Simulation summary

When the Pd_Hf defect in rock-salt HfC (1/16 substitution) is calculated with r²SCAN, the a is 4.630 Å, the average distance from the dopant site to its 6 nearest neighbors is 2.337 Å and the relative variation of the volume per atom is -0.688 %.
We ran r²SCAN on the Hg_In defect in MgLaZnIn [F-43m, cubic] (dopant: Hg, 12.5%) and found that its a is 7.314 Å, its average distance from the dopant site to its 8 nearest neighbors is 3.140 Å and its relative variation of the volume per atom is -0.346 %.
When the Ti_Zr defect in Zr2Pd9Ge [P4/mmm, tetragonal] (1/4 substitution) is calculated with r²SCAN, the a is 3.955 Å, the unit cell dimension c is 11.81 Å, the average distance from the dopant site to its 12 nearest neighbors is 2.775 Å and the relative variation of the volume per atom is -1.291 %.
We ran r²SCAN on Ti5Pt5Ge2Si3 [Imm2, orthorhombic] and found that its a is 4.169 Å, its b-axis length is 20.85 Å and its unit cell dimension c is 5.902 Å.
When Hf6TiC5N2 [Cm, monoclinic] is calculated with r²SCAN, the a is 5.605 Å, the b-axis length is 3.236 Å and the unit cell dimension c is 18.55 Å.
We ran r²SCAN on Cr2Nb2C3Si [P3m1, trigonal] and found that its a is 3.086 Å and its unit cell dimension c is 22.21 Å.
When the Cd_In defect in pyrochlore-type In2Si2O7 (1/8 substitution) is calculated with r²SCAN, the a is 9.449 Å, the average distance from the dopant site to its 2 nearest neighbors is 2.118 Å and the relative variation of the volume per atom is 0.558 %.
We ran r²SCAN on the Sc_Fe defect in LiLa2FeO6 [R-3, rhombohedral] (1/4 substitution) (remark: not the ground state) and found that its a is 5.526 Å, its unit cell dimension c is 13.14 Å, its average distance from the dopant site to its 6 nearest neighbors is 2.034 Å and its relative variation of the volume per atom is 3.310 %.
We ran HSE on the Al_Ga defect (site 1 of 3) in InGa5P6 [Pmm2, orthorhombic] (dopant: Al, 3.33%) and found that its a is 3.912 Å, its b-axis length is 11.76 Å, its unit cell dimension c is 5.535 Å, its average distance from the dopant site to its 4 nearest neighbors is 2.372 Å and its relative variation of the volume per atom is 0.019 %.
We ran r²SCAN on the Ni_Ge defect in A15 Nb3Ge [Pm-3n, cubic] (1/8 substitution) and found that its a is 5.138 Å, its average distance from the dopant site to its 12 nearest neighbors is 2.870 Å and its relative variation of the volume per atom is -0.515 %.
When BeIn2GeN4 [I-42m, tetragonal] is calculated with HSE, the a is 4.548 Å, the unit cell dimension c is 9.374 Å, the density is 6.291 g/cm^3, the mean nearest-neighbour distance is 1.924 Å and the mean Ge–neighbor distance (4 nearest neighbors) is 1.891 Å.
When the Bi_Nb defect in NbSe4 [C2/c, monoclinic] (1/6 substitution) is calculated with r²SCAN, the a is 8.458 Å, the b-axis length is 8.459 Å, the unit cell dimension c is 6.702 Å, the average distance from the dopant site to its 8 nearest neighbors is 2.936 Å and the relative variation of the volume per atom is 4.796 %.
When Nb2Ga [I4/mmm, tetragonal] is calculated with r²SCAN, the a is 3.436 Å, the unit cell dimension c is 8.689 Å, the density is 8.275 g/cm^3, the mean nearest-neighbour distance is 2.819 Å and the mean Nb–neighbor distance (10 nearest neighbors) is 2.844 Å.
When FeCo2Pt5Ni2 [P4/mmm, tetragonal] is calculated with r²SCAN, the a is 2.699 Å and the unit cell dimension c is 18.35 Å.
We ran r²SCAN on the Na_Sr defect in LiSr3IrO6 [R-3c, rhombohedral] (1/12 substitution) and found that its a is 9.628 Å, its unit cell dimension c is 11.06 Å, its average distance from the dopant site to its 8 nearest neighbors is 2.645 Å and its relative variation of the volume per atom is -0.523 %.
We ran r²SCAN on NiZn5 [Amm2] and found that its a is 4.202 Å, its b-axis length is 8.056 Å, its unit cell dimension c is 4.623 Å, its density is 8.184 g/cm^3, its mean nearest-neighbour distance is 2.593 Å and its mean Ni–neighbor distance (12 nearest neighbors) is 2.628 Å.
We ran r²SCAN on the Sb_P defect in Zn4P6N12O [I-43m, cubic] (1/12 substitution) and found that its a is 8.099 Å, its average distance from the dopant site to its 4 nearest neighbors is 1.924 Å and its relative variation of the volume per atom is 2.833 %.
When the Ir_V defect in a sheet of PdV2Te6 (1/6 substitution) is calculated with GGA-PBEsol (remark: doubtful: the cells may differ in a second way, such as a distortion that only some of them made, so their differences needn't come from the stated change), the a is 3.575 Å, the b-axis length is 19.23 Å, the thickness t measured between outermost atomic centres is 4.054 Å, the average distance from the dopant site to its 6 nearest neighbors is 2.663 Å and the change in the in-plane area per atom is 7.179 %.
We ran rVV10 on Ta3CrSe8 [P-6m2, hexagonal] (remark: not the ground state) and found that its a is 3.488 Å and its unit cell dimension c is 25.35 Å.
When Zn substituting for Au in K3NaAu2Bi2 [Pm] (1 in 8) is calculated with r²SCAN, the a is 6.285 Å, the b-axis length is 6.459 Å, the unit cell dimension c is 6.866 Å and the relative variation of the volume per atom is 0.255 %.
We ran r²SCAN on IrPt2Sn4 [R-3m] and found that its a is 4.244 Å, its unit cell dimension c is 28.29 Å, its density is 11.93 g/cm^3, its mean nearest-neighbour distance is 2.689 Å and its separation of the closest pair of atoms is 2.654 Å.
We ran HSE on LiVOsPb [F-43m, cubic] and found that its a is 6.256 Å, its density is 12.35 g/cm^3, its mean nearest-neighbour distance is 2.709 Å and its mean Pb–neighbor distance (8 nearest neighbors) is 2.709 Å.
We ran r²SCAN on the Ca_Mg defect (10-fold site) in Mg5YPt [Cmcm, orthorhombic] (1/30 substitution) and found that its a is 4.289 Å, its b-axis length is 10.17 Å, its unit cell dimension c is 14.33 Å, its average distance from the dopant site to its 10 nearest neighbors is 3.244 Å and its relative variation of the volume per atom is 1.388 %.
When MgZn3STe3 [Amm2, orthorhombic] is calculated with r²SCAN, the a is 4.262 Å, the b-axis length is 8.530 Å and the unit cell dimension c is 12.07 Å.
We ran r²SCAN on PdAu3In [C2/c, monoclinic] and found that its a is 4.095 Å, its b-axis length is 21.55 Å and its unit cell dimension c is 3.968 Å.
We ran r²SCAN on the Mg_Al defect in Mn2CoAl [F-43m, cubic] (1/8 substitution) (remark: doubtful: the run may have ended in a false, metastable or unconverged electronic or spin state) and found that its a is 5.918 Å, its average distance from the dopant site to its 8 nearest neighbors is 2.607 Å and its relative variation of the volume per atom is 0.583 %.
When Mg2Ge2PAs3 [C2] is calculated with r²SCAN, the a is 12.40 Å, the b-axis length is 5.935 Å and the unit cell dimension c is 5.895 Å.
When Ba3MnSn2O9 [P-3m1] is calculated with GGA-PBEsol, the a is 5.708 Å and the unit cell dimension c is 6.990 Å.
We ran r²SCAN on K substituting for Sr (site 1 of 2) in BaSr3Ti4O12 [P4/mmm] (1 in 6) and found that its a is 3.930 Å, its unit cell dimension c is 15.74 Å, its average distance from the dopant site to its 12 nearest neighbors is 2.809 Å and its relative variation of the volume per atom is 0.213 %.
We ran GGA-PBEsol on the Cl_S defect in PdS [P-3m1, trigonal] (+2% biaxial strain in the (0001) plane, 1/18 doping) and found that its a is 3.658 Å, its unit cell dimension c is 5.555 Å, its average distance from the dopant site to its 6 nearest neighbors is 2.672 Å and its relative variation of the volume per atom is 0.361 %.
We ran HSE on the P_O defect (site 6 of 6) in Lu4Hf3O12 [P-1, triclinic] (1/24 substitution) and found that its a is 6.282 Å, its b-axis length is 6.220 Å, its unit cell dimension c is 6.684 Å, its average distance from the dopant site to its 4 nearest neighbors is 2.597 Å and its relative variation of the volume per atom is 2.842 %.
We ran r²SCAN on Mg2TiO4 [Pbam, orthorhombic] and found that its a is 5.089 Å, its b-axis length is 9.532 Å and its unit cell dimension c is 2.941 Å.